| Formula | Space group | Theory | Result |
|---|---|---|---|
| FePd2Pt | P4/mmm | DFT (r2SCAN) | unscreened Drude plasma energy 6.70 eV; smallest eigenvalue of the unscreened plasma frequency tensor 4.64 eV; lowest volume plasmon energy Ep 23.58 eV; plasmonic quality factor −ε1/ε2 at 633 nm 0.58; αs (opaque sample) 28 %; visible light transmittance of a 10 nm film 18 % |
| YbRu2Si2 | I4/mmm | DFT (r2SCAN) | unscreened Drude plasma energy 3.02 eV; smallest eigenvalue of the unscreened plasma frequency tensor 2.95 eV; lowest volume plasmon energy Ep 20.56 eV; αs (opaque sample) 47 %; visible light transmittance of a 10 nm film 31 %; width of the photon-energy range with hyperbolic dispersion 0.00 eV |